DFT results

compound, system, functional, result
H2 on clean monoclinic HfO2(-111), associative (non-dissociative) adsorption at 0.76 nm⁻², r²SCAN+rVV10, shortest H_ads–Hf_surf bond distance 2.48 Å; maximum adsorption-induced H–H bond length change 0.011 Å
atomically adsorbed hydrogen on the silicon-terminated (210) face of HfSi (indexed with b < c < a), -, rev-vdW-DF2, smallest bond length between H of the adsorbate and Hf of the surface 1.99 Å